compound, symmetry, case, theory, remark, result
the gas-phase dissociative electron attachment e⁻ + GeH3Me → GeH3 + CH3⁻, -, -, CCSD(T)//ωB97X-D3(BJ), not checked against measurements, minimum energy thermochemically required for the reaction at 0 K 3.27 eV
clean (0001) facet of Ru, -, "full inhibitor layer of pivalic acid (bound by tBuCOOH → C5H9O2* + ½ H2), surface cell area 1.57 nm², 3.8 molecules nm⁻²", r2SCAN+rVV10, -, "average oxygen–ruthenium distance for the bonds that attach the adsorbate to the surface 2.10 angstrom; mean Bader charge of the largest adsorbed fragment of a molecule -0.61 e; change in cell dipole moment relative to the uninhibited surface, positive with the positive end outward 1.16 e Å"
"HfCl4 on OH/H-terminated Ge(100)-(2×1), one of each per dimer, with the OH groups all on one side of the dimer row", -, "adsorbed without dissociation, 0.78/nm²", ωB97M-V//r2SCAN+rVV10, "not checked against measurements; at best metastable, as a reacted form is lower in r2SCAN+rVV10", adsorption energy (negative if bound) -1.87 eV
amorphous In-Ga-Zn oxide (In:Ga:Zn = 2:2:1), -, "O atom (bonded to 1 In and 2 Ga at 1.85 to 2.09 Å), defect-free, quenched sample 5", LAK on r2SCAN geometries, such values missed their lab check; a learned potential made the glass, oxygen-17 quadrupolar coupling C_Q 5.29 MHz
rock-salt TiN(001) / bcc Mo(110) junction, -, "sequence from the lowest layer up, 5:7 near-coincidence of surface cells, strains within 2.6%, 9° rotation between one crystal's close-packed rows and the next's", LAK + Landauer transport, the same calculation in r2SCAN missed its lab check on sharp joins of pure metals; an idealized interface, area-normalized resistance 1.06 fΩ m²; ⟨R⟩ for electrons incident from the bottom TiN 54.0 %; mean electron reflection probability for incidence from the upper Mo 55.8 %; area-normalized Landauer conductance 0.5182 ×10¹⁵ S/m²
gaseous MoCl2(OH), -, name: dichloro(hydroxo)molybdenum, ωB97M-V//ωB97X-D3(BJ), -, "ΔE_relax (cation, neutral geometry → cation geometry) -0.57 eV; anion energy change on optimisation from the neutral molecule's geometry -0.60 eV"
an isolated pair of neutral B and N atoms, -, "lowest electronic state found, relative to the separate atoms", scalar-relativistic Hartree-Fock, not checked against measurements, E_int at R = 0.05 Å 7374.2 eV; E_int at R = 0.07 Å 4741.5 eV; E_int at R = 0.1 Å 2874.2 eV; E_int at R = 0.125 Å 2048.6 eV; E_int at R = 0.15 Å 1520.1 eV; E_int at R = 0.2 Å 899.9 eV
an adatom of In on free-standing monolayer InSe, -, -, r2SCAN+rVV10 + spin-orbit coupling, depends on the cell's size; such values missed their lab check, trap level Et − Ev (0/−1) 2.21 eV; trap depth Ec − Et (0/−1) -0.17 eV; charge-state transition energy E(0/-1) on the absolute vacuum scale -4.03 eV
"4H-SiC:N (P63mc, [N] = 3.0×10²¹ cm⁻³, 6.25% of Si sites)", -, "periodic array of neutral dopants, site beside 4 C (quasi-cubic), at the undoped r2SCAN lattice, second-lowest competing form, site symmetry 3m", DFT-r2SCAN, not checked against measurements, energy relative to the preferred form with site symmetry m 0.25 eV; mean nearest-neighbour distance of nitrogen 1.806 angstrom; shortest distance from N to an atom in its first coordination shell 1.646 angstrom; maximum N–ligand bond length 1.859 angstrom; magnitude of the N off-centring from the lattice site 0.07 angstrom
H2S on clean Ag(111), -, "adsorbed without dissociation, 0.87/nm²", r2SCAN+rVV10, this method missed its lab check, adsorption energy (negative if bound) -0.42 eV
first intermediate in the aqueous cleavage of the Hf-N bond of Hf(OH)3-NHHf(OH)3 (a cluster model of the oxidised surface of a nitride of Hf) by H2O2 (keeping its O-O bond), -, "3 further explicit waters, etchant at 1 mol/L, a path on which the metal first binds the new group; at this point: with the bond whole and a new group other than water on the metal", ωB97M-V/SMD//B3LYP-D4, -, Wiberg index of the scissile Hf–N bond to the leaving group 0.39; charge of the central Hf in Knizia's intrinsic atomic orbital scheme 1.68 e; IAO charge on the leaving N -0.98 e
Ba dissolved interstitially in a-SiCN:H with 39% H, -, "q = +2 e, Fermi level in mid-gap, arithmetic mean over the global-minimum sites of the cells", PBEsol on r2SCAN geometries, not checked against measurements; the glass is a bond-switching model; the glass settled further in some cells, formation energy in the Ba-rich limit (bulk Ba reference) -0.30 eV; dissolution energy with respect to a free Ba atom -2.42 eV
the gas-phase reaction BMe2(nBu) → BHMe2 + C4H8, -, C4H8: 1-butene, PBE0-D3(BJ), not checked against measurements, enthalpy change of the reaction at 298 K 140.2 kJ mol⁻¹; ΔS_rxn at 298 K and 1 bar 162 J/(mol K)
displacement of 2 H2O from [Ni(H2O)6]²⁺(aq) by NO2⁻(aq) to form [Ni(NO2)(H2O)4]⁺(aq), -, "ligand, in any protonation state: nitrite", ωB97M-V/SMD//B3LYP-D4 with no outer waters, this method missed its lab check; the method's mean absolute error on like measurements is 8.1 log units, log10 of the stability constant at 25 °C 4.9; ΔrG° at 25 °C -28.0 kJ mol⁻¹
Mo-Al compound Mo3Al, Pm-3n, vacant Al site (Va_Al), PBEsol + defect scattering theory, not checked against measurements, "residual resistivity increase per at.% of defects, dilute limit 6.07 μΩ cm per at.%"
Cl substituting for one Si atom at a depth of 2.5 Å in Ni/Si-terminated NiSi(111), -, axis convention b < a < c, rev-vdW-DF2, this method missed its lab check on pure metals, "Cl_Si defect formation energy with chemical potentials fixed by gas-phase HCl minus ½ H2 for Cl and the elemental solid for Si 2.97 eV; seg. energy (ref. like site at depth 4.9 Å, negative favors this site) 0.05 eV"